First-principles data

HISS run on a regular Ga-O bond near the interface of SiO2 on the polar faces of GaN, 0.0 Å into the GaN from interface 1, the Ga face, (0001), of GaN against SiO2, total charge 0, reaction: Ga-O + H2O → Ga-OH + H-O (remark: one path at one site in one model; not checked against measurements) finished: initial-state energy relative to the isolated neutral site and gas-phase H₂O = -1.42 eV, relative energy of the transition state (zero: separated neutral site and H₂O gas molecule) = -1.25 eV
DFT-HSE06 run on O vacancy in the vicinity of the a-SiO₂/a-La₂O₃ interface, 5.9 Å into the amorphous SiO2 from interface 1, total charge 0, reaction: Si-Si + H2O → Si-OH + H-Si (remark: one path at one site in one model; not checked against measurements) finished: initial-state energy relative to the isolated neutral site and gas-phase H₂O = -0.28 eV, relative energy of the transition state (zero: separated neutral site and H₂O gas molecule) = 0.92 eV, formation energy of the final state from the neutral site and gas-phase H₂O = -1.33 eV
RPBE run on a regular Si-N bond near the interface of Si4O5N2 on Si(001), 0.9 Å into the Si from interface 1, total charge 0, reaction: Si-N + H2O → Si-OH + H-N (remark: one path at one site in one model; an end point may not be fully relaxed; not checked against measurements) finished: initial-state energy relative to the isolated neutral site and gas-phase H₂O = -0.01 eV, relative energy of the transition state (zero: separated neutral site and H₂O gas molecule) = 4.09 eV, formation energy of the final state from the neutral site and gas-phase H₂O = 1.94 eV
DFT-HSE06 run on intact Hf–O bond close to the HfO₂/Ge(001) interface, 1.8 Å into the amorphous HfO2 from interface 1, the upper (001) face of Ge against HfO2, total charge 0, reaction: among the atoms of Hf-O + H2O, a step that breaks Ge-Ge, O-Hf, O-Hf, Hf-O and O-H and forms Ge-O, Hf-O, Hf-O and O-H (remark: one path at one site in one model; an end point may not be fully relaxed; the path dips below its start; not checked against measurements) finished: initial-state energy relative to the isolated neutral site and gas-phase H₂O = -0.40 eV